DFT results

Compound  System  Method  Remark  Result
amorphous Al2O3 bearing 7.2 fluorine atoms per square nanometer  surface Al atom (bonded to 2 O and F, and to C of the adsorbate; 0.9 Å below the adsorbate-free surface's top heavy atom) beside reacted AlMe3 (split into C2H6Al (on F) and CH3 (on Al)), at a coverage of 0.90/nm²  PBEsol ΔSCF on r2SCAN+rVV10 geometries  its lab check passed, but had no case like this; one small patch, and a learned potential made the glass; the surface is metastable, as it has a lower form; other products may be lower  aluminum 2p3/2 core-electron binding energy shift (ΔCEBE) from the same level in the substrate -0.41 eV
F-covered AlN(0001) (3 F per 4 topmost Al)  Al atom (in AlCl2; bonded to 2 Cl, and to 2 F of the surface) of reacted AlCl3 (split into AlCl2 (on Al and F) and Cl (on Al)), at a coverage of 1.00/nm²  HSE06 ΔSCF on r2SCAN+rVV10 geometries  not checked against measurements; the slab has an unscreened polarization field; other products may be lower  XPS chemical shift of Al 2p3/2 vs. Al bonded to 3 Cl in AlCl3(g) -0.05 eV